With DFT-r2SCAN, we obtain for Li₂Rh₆B₃ (P6̄m2) a formation enthalpy of -0.26 eV atom⁻¹.

Calculations on SrHgO₂ (R3̄m) with DFT-r2SCAN yield a formation enthalpy of -1.83 eV atom⁻¹.

With r²SCAN+rVV10, we obtain for PbBi₂Si₂O₈ (R3̄m) a formation enthalpy of -2.06 eV atom⁻¹.

With DFT-PBEsol, we obtain for ScNi₄P₂ (P4₂/mnm) a formation enthalpy of -0.91 eV atom⁻¹.

With DFT-r2SCAN, we obtain for ZrVGe (I4/mmm) a formation enthalpy of -0.74 eV atom⁻¹.

Calculations on Ti₅SiSb₂ (I4/mcm) with DFT-r2SCAN yield a formation enthalpy of -0.70 eV atom⁻¹.

Calculations on NiSi₄ (R3̄m) (no spin) with DFT-r2SCAN yield a formation enthalpy of -0.16 eV atom⁻¹.

With DFT-PBEsol, we obtain for ZnSc₂Te₅ (P3m1) a formation enthalpy of -0.74 eV atom⁻¹.

Calculations on ZnMoO4 (P2/c) with DFT (LDA) yield a formation enthalpy of -2.10 eV atom⁻¹. In experiments on ZnMoO4 (P-1), the formation enthalpy is -1139.7 kJ/mol.

With r²SCAN+rVV10, we obtain for CuAuBr₄ (I4̄) a formation enthalpy of -0.25 eV atom⁻¹.

Calculations on ZrSiH (Cmcm) with DFT-r2SCAN yield a formation enthalpy of -0.54 eV atom⁻¹.

With r²SCAN+D3, we obtain for tetradymite-type Bi₂Te₂Se (R3̄m) a formation enthalpy of -0.35 eV atom⁻¹. Measurements on it find a formation enthalpy of -112 kJ/mol, or -0.232 eV/atom.

With DFT-r2SCAN, we obtain for MgZnMo₃N₅ (P3m1) a formation enthalpy of -0.67 eV atom⁻¹.

With DFT (LDA), we obtain for BaMg₂PdPt (I4mm) a formation enthalpy of -0.65 eV atom⁻¹.

Calculations on AuSiP (P6̄m2) with optB86b-vdW yield a formation enthalpy of -0.16 eV atom⁻¹.

With DFT-r2SCAN, we obtain for CuGa₅Ti₂O₁₂ (Pbam) a formation enthalpy of -2.31 eV atom⁻¹.

With DFT-r2SCAN, we obtain for NiGeSi₂P₄ (I4̄2m) a formation enthalpy of -0.24 eV atom⁻¹.

With DFT-r2SCAN, we obtain for Nb₄CoP (P4/mcc) a formation enthalpy of -0.45 eV atom⁻¹.

Calculations on Li₂Rh₃CuBi₃ (P6₃/mcm) with r²SCAN+rVV10 yield a formation enthalpy of -0.20 eV atom⁻¹.

Calculations on Zn2SnGeO6 (R3) with DFT-r2SCAN yield a formation enthalpy of -1.73 eV atom⁻¹.

Calculations on K₂TiP₂ (Ibam) with r²SCAN+rVV10 yield a formation enthalpy of -0.82 eV atom⁻¹.

Calculations on delafossite AgFeO2 (R-3m) with DFT-r2SCAN yield a formation enthalpy of -1.12 eV atom⁻¹.

Calculations on NaAlB₂O₅ (P1) with r²SCAN+rVV10 yield a formation enthalpy of -2.72 eV atom⁻¹.

With DFT-r2SCAN, we obtain for Zr₂O₂TeS (P4mm) a formation enthalpy of -2.52 eV atom⁻¹.